DFT results

r2SCAN+rVV10 gives Ta(NtBu)(NEt2)3 adsorbed on hydroxylated monoclinic HfO2(-111), with 2.3 terminal OH, 2.3 bridging OH and 2.3 H2O per nm² (coverage 0.57 per nm², intact) a d_min(H···N) for O-H···N hydrogen bonds donated by the surface of 1.59 angstrom, a largest-magnitude change in Ta-N bond length on adsorption (signed) of 0.073 angstrom and a largest-magnitude change in C-N bond length on adsorption (signed) of 0.012 angstrom. HISS gives Ga incorporated on the P sublattice in zinc-blende indium(III) phosphide [#216] (μ_tot(q = -1) = 1 μB, μ_tot(q = -2) = 0 μB) (remark: such values missed their lab check) a Franck–Condon relaxation energy in charge state -1 after a vertical transition from charge state -2 of 0.28 eV, a Huang–Rhys factor on the q = -1 potential energy surface, starting from the q = -2 structure of 17, an effective phonon energy ħΩ in charge state -1, along the -1/-2 configuration coordinate of 15 meV, a Franck–Condon relaxation energy in charge state -2 after a vertical transition from charge state -1 of 0.32 eV, a Huang–Rhys factor on the q = -2 potential energy surface, starting from the q = -1 structure of 17 and an effective phonon energy ħΩ in charge state -2, along the -1/-2 configuration coordinate of 18 meV. r2SCAN+rVV10 predicts that polar orthorhombic (Pca21) ZrO2 with Ge on 3.12% of the cation sites and uncompensated vacancies on 3.12% of the O sites (stress-free, one quasi-random Zr31GeO62 cell) has a Bader charge of Ge (average) of 0.36 e, a Bader charge of Zr (average) of 2.68 e and a Bader charge of O (average) of -1.34 e. r2SCAN+rVV10//rev-vdW-DF2 predicts that SiHOH* dissociation to SiOH* + H* at the (0001) surface of ruthenium (remark: the same calculation in rev-vdW-DF2 missed its lab check; a bond is so stretched that an adsorbate may be little more than its pieces; no saddle was found on the path) has a maximum energy along the proposed reaction path, relative to the adsorbed reactant of 0.00 eV. DD-RSH-CAM predicts that Ba incorporated on the Si sublattice in 4H-silicon carbide (site 2a, first coordination shell 4 × C, average site–C distance 1.88 Å) has a zero-phonon line for electron capture in charge state 0 of 1.72 eV, a dFC (electron capture, initial charge state 0) of 0.40 eV, a mean phonon energy Eph for capture of an electron by the 0 charge state of 71 meV, a S (Huang–Rhys, lower bound) for e⁻ capture at q = 0 of 5.6, a classical barrier height Eb for radiationless electron capture at defect charge 0 of 1.07 eV and a vertical emission energy for radiative electron capture by the 0 state of 1.32 eV. DFT (r2SCAN) predicts that a Zn atom (bonded to 4 O; 3.81 Å from the defect) at an O vacancy holding one H (charge -1; as H on metal; the missing O was bonded to 3 In and 1 Zn; nearest metals Zn at 1.9 Å, In at 2.2 Å, In at 2.6 Å, In at 3.1 Å and Zn at 3.7 Å) in amorphous In-Ga-Zn oxide (In:Ga:Zn = 1:1:2) (remark: not checked against measurements; a learned potential made the glass; metals trap two of the electrons, and in HSE06 such forms are almost never as stable as charge +1; includes a lasting rearrangement of the glass; without the cell's charged background, about 0.2 eV higher per unit of positive charge; with the core hole its sign may differ) has an initial-state chemical shift of the Zn 1s binding energy from its mean in the defect-free film of -0.16 eV and an initial-state zinc 1s core-electron binding energy minus that of the same atom without the defect of -0.21 eV. r2SCAN+rVV10 gives a slab model of the monoclinic ZrO₂ (011) surface (P21/c, free-standing, 8 cation layers) (biaxially strained by +3%, no adsorbates) (remark: not checked against measurements) an in-plane normal stress of the equally strained bulk along the 5.28 Å lattice vector (positive in tension) of 8.74 GPa, a bulk in-plane stress normal to the 5.28 Å cell axis at the film's strain (negative if compressive) of 7.80 GPa, a magnitude of the in-plane shear component of the bulk stress tensor at the same strain (x along the 5.28 Å cell vector) of 1.05 GPa, a tensile (+) or compressive (−) surface stress along the cell's 5.28 Å axis of -2.74 N/m, a transverse surface stress (90° to the 5.28 Å cell axis, tensile > 0) of 0.91 N/m and an absolute shear surface stress along the 5.28 Å lattice vector of 0.53 N/m. ωB97M-V//ωB97X-D3(BJ) gives the gas-phase dissociation TiCp2Cl⁺ → TiCpCl⁺ + Cp (remark: not checked against measurements) an energy of dissociation at 0 K of 3.46 eV. scalar-relativistic r2SCAN gives a pair of neutral Na and W atoms in vacuum (lowest electronic state found, unrestricted calculation) a number of spin-up minus spin-down electrons with the atoms 1.2 Å apart of 3, a number of spin-up minus spin-down electrons with the atoms 1.3 Å apart of 3, a number of spin-up minus spin-down electrons with the atoms 1.4 Å apart of 3, a number of spin-up minus spin-down electrons with the atoms 1.5 Å apart of 3, a number of spin-up minus spin-down electrons with the atoms 1.6 Å apart of 5 and a number of spin-up minus spin-down electrons with the atoms 1.8 Å apart of 5. rev-vdW-DF2//r2SCAN+rVV10 predicts that the reaction 1/2 Cl2(g) → Cl(surface) on initially bare Mo(110), after adsorbing 4.8 Cl per nm² (0.84 nm² cell) (remark: r2SCAN+rVV10 missed its lab check) has a ΔEr averaged over coverage from 0 to this value of -3.01 eV and an average reaction energy from 3.6 per nm² to this coverage of -2.94 eV. ωB97M-V/SMD//B3LYP-D4 gives the Si(SiH₃)₂(OH)-SiH₃ + HO₂⁻ reaction in water (Si–Si bond oxidation, silicon cluster model) (1 further explicit water, etchant at 1 mol/L, multistep oxidation) (remark: this method missed its lab check; with so few waters the separated reactants lie too high, so the etchant seems too reactive) a gas-phase electronic energy component of the Gibbs free energy of activation at 25 °C of 18.4 kJ/mol, a continuum solvation contribution to the Gibbs energy of activation at 25 °C of 7.5 kJ/mol, a vibrational zero-point term in the activation Gibbs energy at T = 25 °C of -3.5 kJ/mol, a thermal enthalpy contribution to ΔG‡ at 25 °C of -0.9 kJ/mol and a -TΔS term in the Gibbs free energy barrier at 25 °C of 2.3 kJ/mol. transition-state theory on rev-vdW-DF2//r2SCAN+rVV10 gives the reaction [C4H9S]* + RuCp2 → C5H5* + [C4H9S]Ru(C5H5) (RuCp2 = bis(cyclopentadienyl)ruthenium) at a full inhibitor layer of butanethiol (bound by BuSH → C4H9S* + ½ H2; 6.1 per nm²), less one molecule per cell, on Cu (111), bare (1.48 nm² surface unit cell, gas-phase pressure of 10 Pa) (remark: not checked against measurements; from a constrained structure, not a true saddle; the products lie above the transition state; the top may be a constrained point on the way into the layer; with estimated vibrations) a base-10 logarithm of the unimolecular rate constant from the adsorbed state in s⁻¹ at 250 °C of -9.9. CCSD(T)//ωB97X-D3(BJ) gives the gas-phase dissociative electron attachment e⁻ + tBuNH2 → (CH3)2CNH2 + CH3⁻ (parent molecule: tert-butylamine) (remark: not checked against measurements) a 0 K thermochemical threshold energy of 3.44 eV. r2SCAN+rVV10 gives a surface Al atom (bonded to 5 O, and to O of the adsorbate; 1.9 Å below the adsorbate-free surface's top heavy atom) beside intact adsorbed EtCOOH on amorphous Al2O3 with 7.2 OH per nm² (coverage 0.90 per nm²) (remark: one small patch, and a learned potential made the glass; the surface is metastable, as it has a lower form) a d_min(Al–O) of 1.81 angstrom, a maximum Al–O bond length of 2.19 angstrom and a substrate–adsorbate bond distance d(Al–O) of 1.90 angstrom. CCSD(T)//ωB97X-D3(BJ) predicts that electron ionization of gaseous SbO(OH) with neutral loss of SbO to leave OH⁺ and 2 free electrons (remark: not checked against measurements) has a 0 K thermochemical threshold energy of 16.62 eV. r2SCAN + dilute-defect thermodynamics predicts that lutetium monosilicide [#63] (0.2 at.% Si-rich) (remark: this method missed its lab check on diffusion in compounds) has an effective diffusion activation energy along [100] at 300 °C, Lu vacancy mechanism, sum of formation and migration energies of 2.95 eV, a total effective activation energy Qa for diffusion parallel to the a axis by the Lu antisite/vacancy defect pair at 300 °C, sum of formation and migration terms of 13.02 eV, an apparent activation energy of a-axis diffusion by the Lu interstitial mechanism at 300 °C, including defect formation and migration of 9.10 eV and an apparent activation energy of a-axis diffusion by the Si interstitial mechanism at 300 °C, including defect formation and migration of 3.43 eV.